r²SCAN gives an Ta atom dissolved interstitially in amorphous SiO2 (total cell charge 0, mean over cells of the lowest-energy site) (remark: a learned potential made the glass) a Ta Bader charge of 1.97 e and a total magnetisation of 1 μ_B.
r²SCAN predicts that a Si vacancy near the relaxed Si0.25Ge0.75(001)/SiO2 interface (mixed O/Si coordination (2 O, 2 Si), 0.2 Å inside a-SiO2 from interface 1) (remark: one site in one model; one charge is only metastable; the defect moves or rebonds away from this site; includes a wider rearrangement of the stack; not converged with the cell's size; the same calculation in HSE06 missed its lab check) has a 0/-2 trap level above the Si0.25Ge0.75 valence band edge of 0.56 eV.
harmonic transition-state theory on RPBE//rev-vdW-DF2 gives the reaction MoH2(EtCp)2* → MoH2(cyclo[C(CHCH3)CHCHCHCH])(EtCp)* + H* on Mo(110) precovered with 9.1 O per nm² (1.75 nm² surface supercell) (remark: may be too fast, as any rise to the separated fragments isn't counted) a log10 of the reactive sticking probability at 300 °C, assuming no blocking by the layer of -6.1.
r²SCAN gives C bound to the Si vacancy in Nb1 Si2 (space group P6_222) (C coordinated by 3 Si) (remark: rough, from a coarse k-mesh) a relaxation volume of -0.7 Å^3.
r²SCAN on r²SCAN+rVV10 geometries gives a C atom (in C7H9; bonded to H and 2 C, and to Ir of the surface; one of 2 alike) of the adsorbed product of the step Ru(EtCp)2 → Ru(EtCp)* + EtCp* on Ir(111), with a quarter layer of O in fcc hollows (2×2) (coverage 0.98 per nm²) (remark: the product may have lower forms) a ground-state partial charge on C from Bader analysis of -0.07 e, a final-state Bader charge of C, including the core-hole charge of -1.15 e, a Bader electrons gained by the adsorbate upon core-hole creation (overestimates the charge transfer) of 0.88 and a range of initial-state C 1s core-level shifts among like atoms (max − min) of 0.13 eV.
r²SCAN predicts that a Ga atom (with a share of the trapped electrons; neighbours O at 1.86 and 1.98 Å; H at 1.63 Å; nearest metal Ga at 2.56 Å; 1.62 Å from the defect) at an O vacancy with one H 2.9 Å away (charge -1; as H on metal; the missing O was bonded to 3 Ga; the metals nearest to the vacant site are Ga at 1.5 Å, Ga at 1.6 Å, Ga at 2.1 Å, Ga at 3.1 Å and Ga at 3.5 Å) in a-Ga-Zn-O (cation ratio Ga:Zn = 5:1) (remark: a learned potential made the glass; metals trap two of the electrons) has a change in s-orbital occupation in the atomic sphere relative to the same atom in the defect-free structure of 0.10.
r²SCAN+rVV10 gives a bilayer of SnSSe (Se-Sn-S from the bottom) on GaSe with its upper layer shifted 5/12 of the cell's long diagonal from AbbA AcB stacking (stacking written bottom first, anion sites capitalized, strained to a common cell, AbbA BaC stacking sits at 1/3) (remark: not checked against measurements) an energy with respect to the AbbA BaC stacking configuration of 8.22 meV per unit cell, a perpendicular distance between facing atomic planes of neighbouring layers of 3.318 Å and an electrostatic potential difference (vacuum above minus vacuum below) of -352.1 mV.
ωB97X-D3(BJ) gives the transition state of the gas-phase ligand exchange W((CH3)3CN)2(N(CH3)2)2 + SiH2Cl2 → W((CH3)3CN)2(N(CH3)2)Cl + SiH2ClN(CH3)2 (singlet path) a Si···N separation in the nascent bond of 1.92 Å and a Si–N Mayer bond order (forming bond) of 0.79.
r²SCAN predicts that V on Si's site at the 90° Shockley partial in Si (space group Fd-3m) (Burgers vector 1/6⟨112⟩, line along ⟨110⟩, glide plane (111), core structure: glide set, with the single-period reconstruction, one defect per 15.4 Å of line) (remark: this method missed its lab check; the clean core has a lower form, which was corrected for) has a binding energy to the dislocation (positive = attractive) for a mid-gap Fermi level, charge state 0 at the core and -1 in the bulk of 1.15 eV, a segregation energy to the dislocation for charge state 0, sign chosen so that positive means attraction of 1.44 eV and a segregation energy to the dislocation for charge state -1, sign chosen so that positive means attraction of 1.10 eV.
ωB97X-D3(BJ) predicts that the gas-phase formation of TiCl4 and HF from TiCl3F and HCl by protonolysis has a d(Ti–Cl) of the new bond in the first product of 2.16 Å, a Mayer bond order (MBO) of the newly formed Ti–Cl bond in the first product of 1.20, a net atomic charge of Ti in the first product by Hirshfeld partitioning of 0.42 e, a new H–F bond length in the second product of 0.93 Å and a second-product Mayer bond order for the newly created H–F bond of 0.97.
harmonic transition-state theory on RPBE//rev-vdW-DF2 gives the reaction Si3H8* → SiH3SiH2SiH2* + H* on Co/Si-terminated CoSi(100) precovered with 3.4 CO per nm² (1.17 nm² cell) (remark: it may split as it lands) a log₁₀ of the forward rate constant kf (s⁻¹) at 200 °C of 13.0, a log₁₀ of the forward rate constant kf (s⁻¹) at 300 °C of 13.1 and a log₁₀ of the forward rate constant kf (s⁻¹) at 400 °C of 13.1.
DD-PBE0 predicts that Cl occupying the oxygen site in underdense a-InGaZnO4 (ρ = 5.24 g cm⁻³) (O site, d(Ga–O) = 1.84, 1.84 Å and d(Zn–O) = 2.04 Å in the defect-free cell) (remark: a learned potential made the glass; not checked against measurements; one site in one model) has a Fermi level, counted upwards from the conduction band minimum, at which the ion takes two electrons and parts into a neutral O vacancy and a distant ion (charge +1) of -0.37 eV.
r²SCAN+rVV10//rev-vdW-DF2 predicts that H2(ads) → 2 H(ads) on the Ru(10-15) surface with a preadsorbed Me-amd coverage of 2.4 nm⁻² (1.69 nm² cell, Me-amd: N,N'-dimethylacetamidinate) (remark: the same calculation in rev-vdW-DF2 missed its lab check on clean surfaces' barriers; an adsorbed state may be short-lived; it may split as it lands) has an energy barrier for the surface reaction from the adsorbed initial state of 0.23 eV.
G0W0@ωB97X-D3(BJ)//ωB97X-D3(BJ) predicts that gaseous V(NH2) (name: amidovanadium) (remark: not checked against measurements) has a binding energy of occupied level 7, counted from the highest, with levels of like energy grouped of 25.1 eV.
r²SCAN predicts that interstitial zinc near the interface between amorphous HfO2 and the underlying amorphous InGaZn4O7 (5.9 Å into the amorphous HfO2 from interface 1, bonded to 5 O at charge +2, Fermi level at the VBM of amorphous InGaZn4O7, against hcp Zn) (remark: one site in one model; includes a wider rearrangement of the stack; not converged with the cell's size; not checked against measurements) has an E^f (q = +2) of -3.25 eV.
HSE06 ΔSCF on r²SCAN+rVV10 geometries gives a C atom (bonded to 3 H and C; 2.1 Å above the adsorbate-free surface's top heavy atom; one of 2 alike) of intact adsorbed AlEt3 on clean (001)-oriented monoclinic HfO2 surface (adsorbed at an areal density of 0.95/nm²) (remark: its lab check passed, but had no case like this; the surface is metastable, as it has a lower form; at best metastable, as a reacted form is lower) a BE(C 1s) relative to E_vac of the surface prior to adsorption (single-line experimental calibration) of 289.77 eV.
r²SCAN+rVV10 with HSE06 band edges gives yttrium replacing germanium in ordered GeSe0.75S0.25 (space group P-1) (ordered alloy, 2i site, 1 S + 2 Se nearest neighbours at a mean 2.53 Å, under the growth conditions most favourable to the defect, Δμ_Y = -5.18 eV, Δμ_Ge = 0 eV) (remark: not converged with the cell's size; not checked against measurements) a formation energy in the +1 charge state with the Fermi level at the valence band maximum of 0.60 eV and a formation energy with the Fermi level at midgap of 1.33 eV.
HISS predicts that gallium on the silicon site near the interface of Si3N4 on polar-face Al0.25Ga0.75N (a-Si3N4, 5.6 Å from interface 1 on metal-polar Al0.25Ga0.75N(0001), site with 4 N neighbours) (remark: one site in one model; the same calculation in HSE06 missed its lab check) has a 0/-1 trap level above the Al0.25Ga0.75N valence band edge of 2.14 eV.
LAK on r²SCAN geometries predicts that a Ga atom (bonded to 4 O; 3.80 Å from the defect) at an O vacancy (charge 0; the missing O was bonded to 3 Ga; nearest metals Ga at 1.4 Å, Ga at 1.8 Å, Ga at 2.2 Å, Ga at 3.4 Å and Ga at 3.4 Å) in a-In-Ga-O (cation ratio In:Ga = 1:5) (remark: such values missed their lab check; a learned potential made the glass) has a ⁷¹Ga quadrupolar coupling constant C_Q of 28.8 MHz.
HSE predicts that Si_Hf near the interface of amorphous SiO2 capped with orthorhombic Hf0.5Zr0.5O2(100) (interface 1, depth 0.1 Å into a-SiO2, 6 oxygen neighbors) (remark: one site in one model; this method missed its lab check) has a Fermi-contact term A_iso for Zr-91, atom of highest spin density, q = -1 of -102.2 MHz.
r²SCAN+rVV10 predicts that the band of the symmetric Si-C stretch of CH3 bonded to Si (mixed with the symmetric Si-O stretch of O bonded to two Si; motion of the slab's own bonds; one mode per cell) at the reacting site after the step O-H* + SiMe3(OEt) → O-SiMe3* + EtOH on amorphous SiO2 with 4.1 OH/nm² (1.5 nm² supercell) (remark: not checked against measurements; one small patch, and a learned potential made the glass; the product may have lower forms; less sure, as it couples to atoms that were held) has an IR intensity per cell with the field normal to the surface of 7.6 km/mol.
GGA-PBEsol predicts that the band of the symmetric C-H stretch of CH2 bonded to C and Si (one mode per cell) at the reacting site after the step O-H* + Si(nPr)Cl3 → O-Si(nPr)Cl2* + HCl on hydroxylated α-Al2O3(0001), with 15.3 bridging OH per nm² (1.4 nm² cell) (remark: not checked against measurements; the product may have lower forms) has an IR intensity per cell with the field normal to the surface of 3.8 km/mol.
r²SCAN gives an O atom (bonded to 2 Ga and 1 Zn; 2.92 Å from the defect) at an O vacancy (charge 0; the missing O was bonded to 2 Ga and 2 Zn; nearest metals Ga at 1.3 Å, Zn at 1.8 Å, Zn at 2.0 Å, Ga at 2.4 Å and Ga at 3.2 Å) in non-crystalline In–Ga–Zn oxide with [In]:[Ga]:[Zn] = 1:2:1 (remark: not checked against measurements; a learned potential made the glass; includes a lasting rearrangement of the glass; with the core hole its sign may differ) an initial-state O 1s core-level shift (CLS) from the mean O binding energy in the defect-free film of 0.20 eV and a defect-induced initial-state shift in the O 1s binding energy of the same atom of 0.12 eV.
r²SCAN on HSE06 geometries gives beryllium replacing gallium adjacent to phosphorus replacing nitrogen in Ga1 N1 (charge 0, spin 1/2, about Cs symmetry, nucleus: Ga with 4 N at 1.94 to 1.95 Å, 4.77 Å from the atom with the most spin, mean of 2 alike) a CQ(⁶⁹Ga) of 3.09 MHz and an atomic spin population (Voronoi partitioning) of 0.008 electrons.